Computed values

* amorphous SiO2 with 4.1 OH per nm², F atom (in a molecule with no bond to the surface; bonded to H; accepting an H bond from O, donating an H bond to O) of intact adsorbed HF, coverage 0.69 per nm²: PBEsol ΔSCF on r2SCAN+rVV10 geometries (remark: its lab check passed, but had no case like this; one small patch, and a learned potential made the glass; the surface is metastable, as it has a lower form) F 1s XPS peak position on a binding-energy scale zeroed at the adsorbate-free surface's vacuum level and calibrated with one measured line 692.57 eV
* bare m-HfO₂(1̄11) surface, F atom (bonded to 2 Hf of the surface) of the adsorbed product of the step MoF6 → MoF5* + F*, surface coverage 0.76 nm⁻²: HSE06 ΔSCF on r2SCAN+rVV10 geometries (remark: its lab check passed, but had no case like this; the product may have lower forms) F 1s XPS peak position on a binding-energy scale zeroed at the adsorbate-free surface's vacuum level and calibrated with one measured line 690.23 eV
* bare TiN(100) surface, F atom (bonded to C, and to Ti of the surface; one of 2 alike) of intact adsorbed hexafluorobutadiene, surface coverage 0.86 nm⁻²: RPBE ΔSCF on r2SCAN+rVV10 geometries (remark: its lab check passed, but had no case like this; partly dissociated, with a bond stretched by over 18%; at best metastable, as a reacted form is lower) F 1s core-level binding energy (CLBE, Fermi-level reference, aligned to one measured peak) 685.35 eV
* NH₂/NH-terminated a-Si₃N₄ (4.3 NH₂ nm⁻², 4.3 NH nm⁻²), F atom (bonded to Si; F-Si 1.60 Å; one of 3 alike) of intact adsorbed SiF4, surface coverage 0.86 nm⁻²: HSE06 ΔSCF on r2SCAN+rVV10 geometries (remark: its lab check passed, but had no case like this; one small patch, and a learned potential made the glass; the surface is metastable, as it has a lower form; at best metastable, as a reacted form is lower) F 1s XPS peak position on a binding-energy scale zeroed at the adsorbate-free surface's vacuum level and calibrated with one measured line 690.45 eV
* hydroxylated α-Al2O3(0001), with 15.3 bridging OH per nm², F atom (bonded to C; one of 3 alike) of intact adsorbed CF3COOH, coverage 0.73 per nm²: r2SCAN ΔSCF on r2SCAN+rVV10 geometries (remark: its lab check passed, but had no case like this; partly dissociated, with a bond stretched by over 18%) F 1s XPS peak position on a binding-energy scale zeroed at the adsorbate-free surface's vacuum level and calibrated with one measured line 692.64 eV
* bare Mo(110), F atom (bonded to 3 Mo of the surface; one of 2 alike) of reacted hexafluorobutadiene (split into C4F4 (on Mo) and 2 × F (on Mo)), coverage 0.89 per nm²: r2SCAN ΔSCF on r2SCAN+rVV10 geometries (remark: its lab check passed, but had no case like this; other products may be lower) F 1s core-level binding energy (CLBE, Fermi-level reference, aligned to one measured peak) 684.59 eV
* bare InP(110) surface, F atom (bonded to In of the surface) of reacted XeF2 (split into Xe (with no bond to the surface), F (on P) and F (on In)), surface coverage 0.68 nm⁻²: PBEsol ΔSCF on r2SCAN+rVV10 geometries (remark: its lab check passed, but had no case like this; other products may be lower) F 1s XPS peak position on a binding-energy scale zeroed at the adsorbate-free surface's vacuum level and calibrated with one measured line 687.53 eV
* Si(100)-p(2×2) (clean, buckled dimers), F atom (bonded to C; one of 2 alike) of intact adsorbed CF2, surface coverage 0.85 nm⁻²: PBEsol ΔSCF on r2SCAN+rVV10 geometries F 1s XPS peak position on a binding-energy scale zeroed at the adsorbate-free surface's vacuum level and calibrated with one measured line 691.17 eV
* Ir(111)-(2×2) with 0.25 ML of O in fcc sites, F atom (bonded to C; one of 6 alike) of intact adsorbed hexafluoroacetylacetone (enol), surface coverage 0.98 nm⁻²: r2SCAN ΔSCF on r2SCAN+rVV10 geometries (remark: its lab check passed, but had no case like this; a bond of the surface opens) F 1s core-level binding energy (CLBE, Fermi-level reference, aligned to one measured peak) 686.83 eV
* bare amorphous InGaZnO4, F atom (bonded to B, and to Zn of the surface) of intact adsorbed BF3, coverage 0.86 per nm²: r2SCAN ΔSCF on r2SCAN+rVV10 geometries (remark: its lab check passed, but had no case like this; one small patch, and a learned potential made the glass) F 1s XPS peak position on a binding-energy scale zeroed at the adsorbate-free surface's vacuum level and calibrated with one measured line 691.74 eV
* pristine Ru(0001), F atom (in F5Mo; bonded to Mo, and to Ru of the surface; F-Mo 1.98 Å, F-surface Ru 2.17 Å; one of 2 alike) of the adsorbed product of the step MoF6 → MoF5* + F*, surface coverage 0.99 nm⁻²: PBEsol ΔSCF on r2SCAN+rVV10 geometries (remark: its lab check passed, but had no case like this; the product may have lower forms) F 1s core-level binding energy (CLBE, Fermi-level reference, aligned to one measured peak) 684.19 eV
* AlN(10-10), with one F on each top Al and one H on each top N, surface F atom (bonded to Al, and to Hf of the adsorbate; level with the adsorbate-free surface's top heavy atom; one of 2 alike) beside intact adsorbed HfCl4, coverage 1.08 per nm²: HSE06 ΔSCF on r2SCAN+rVV10 geometries (remark: its lab check passed, but had no case like this) F 1s XPS peak position on a binding-energy scale zeroed at the adsorbate-free surface's vacuum level and calibrated with one measured line 692.31 eV
* bare C54-TiSi2(001), F atom (bonded to C; one of 3 alike) of intact adsorbed CF3COOH, coverage 0.64 per nm²: PBEsol ΔSCF on r2SCAN+rVV10 geometries (remark: its lab check passed, but had no case like this; the thin slab distorts; the surface is metastable, as it has a lower form) F 1s core-level binding energy (CLBE, Fermi-level reference, aligned to one measured peak) 688.43 eV
* CoSi₂(111) (bare, Si-Co-Si termination), F atom (in BF2; bonded to B; one of 2 alike) of reacted BF3 (split into BF2 (on Co) and F (on Si)), surface coverage 0.91 nm⁻²: r2SCAN ΔSCF on r2SCAN+rVV10 geometries (remark: its lab check passed, but had no case like this; other products may be lower) F 1s core-level binding energy (CLBE, Fermi-level reference, aligned to one measured peak) 685.44 eV
* bare RuAl(110) surface, F atom (in F5Mo; bonded to Mo, and to Al of the surface; F-Mo 2.20 Å, F-surface Al 1.83 Å; one of 2 alike) of reacted MoF6 (split into F5Mo (on Al and Ru) and F (on Al and Ru)), surface coverage 1.00 nm⁻²: RPBE ΔSCF on r2SCAN+rVV10 geometries (remark: its lab check passed, but had no case like this; other products may be lower) F 1s core-level binding energy (CLBE, Fermi-level reference, aligned to one measured peak) 684.40 eV
* bare Rh(111), F atom (bonded to Ti) of intact adsorbed TiF4, coverage 1.01 per nm²: r2SCAN ΔSCF on r2SCAN+rVV10 geometries (remark: its lab check passed, but had no case like this) F 1s core-level binding energy (CLBE, Fermi-level reference, aligned to one measured peak) 683.79 eV
* bare Cu(111), F atom (bonded to Al, and to Cu of the surface; one of 2 alike) of intact adsorbed AlF3, coverage 1.14 per nm²: PBEsol ΔSCF on r2SCAN+rVV10 geometries (remark: its lab check passed, but had no case like this) F 1s core-level binding energy (CLBE, Fermi-level reference, aligned to one measured peak) 684.20 eV
* SiO₂/4H-SiC(112̄0), added F atom (bonded to 1 C at 1.42 Å; 0.5 Å into the amorphous SiO2 from the interface) at a C dangling bond (backed by three Si) with added F (charge 0; 0.2 Å into the 4H-SiC from the interface) in a stack: PBEsol ΔSCF on HSE06 geometries (remark: atoms' shifts narrowly missed their lab check; one small model of the interface) XPS binding energy of F 1s with respect to the valence band edge of 4H-SiC, calibrated to a single experimental line 684.47 eV
* pristine Co(0001), F atom (bonded to 3 Co of the surface; one of 3 alike) of reacted NF3 (split into N (on Co) and 3 × F (on Co)), surface coverage 1.19 nm⁻²: RPBE ΔSCF on r2SCAN+rVV10 geometries (remark: its lab check passed, but had no case like this; other products may be lower) F 1s core-level binding energy (CLBE, Fermi-level reference, aligned to one measured peak) 683.72 eV
* bare anatase TiO2(101), F atom (bonded to Ti of the surface) of reacted F2 (split into 2 × F (on Ti)), coverage 0.86 per nm²: HSE06 ΔSCF on r2SCAN+rVV10 geometries (remark: its lab check passed, but had no case like this; other products may be lower) F 1s XPS peak position on a binding-energy scale zeroed at the adsorbate-free surface's vacuum level and calibrated with one measured line 689.44 eV
* Si0.5Ge0.5(100)-(2×1), with one H on each dimer atom, F atom (in F4S, which has no bond to the surface; bonded to S; F-S 1.69 Å; one of 2 alike) of reacted SF6 (split into F4S (with no bond to the surface) and 2 × F (on Si)), coverage 0.82 per nm²: HSE06 ΔSCF on r2SCAN+rVV10 geometries (remark: its lab check passed, but had no case like this; one random arrangement of the alloy; other products may be lower; less sure, as electrons probably drifted into a level that the hole pulls down) F 1s XPS peak position on a binding-energy scale zeroed at the adsorbate-free surface's vacuum level and calibrated with one measured line 690.55 eV
* pristine (010) facet of Pnma NiSi (smallest lattice constant b), F atom (bonded to Si of the surface) of reacted CF3 (split into CF2 (on Si) and F (on Si)), surface coverage 0.89 nm⁻²: r2SCAN ΔSCF on r2SCAN+rVV10 geometries (remark: its lab check passed, but had no case like this; the thin slab distorts; the surface is metastable, as it has a lower form; other products may be lower) F 1s core-level binding energy (CLBE, Fermi-level reference, aligned to one measured peak) 684.91 eV
* bare NiAl(110) surface, F atom (bonded to C; one of 2 alike) of intact adsorbed CF2, surface coverage 1.08 nm⁻²: RPBE ΔSCF on r2SCAN+rVV10 geometries (remark: its lab check passed, but had no case like this; at best metastable, as a reacted form is lower) F 1s core-level binding energy (CLBE, Fermi-level reference, aligned to one measured peak) 686.76 eV